We ran r2SCAN+rVV10 on Sb/InP(110) (single adatom, bare surface) and found that its shortest distance to an P atom at the most stable adsorption site is 2.59 Å, its Δz from the clean surface's topmost atom, at the most stable binding site is 1.01 Å, its atoms-in-molecules (AIM) charge at the lowest-energy site is 0.03 e and its unsigned Hirshfeld spin moment of the adatom in its ground-state adsorption site is 0.62 μ_B.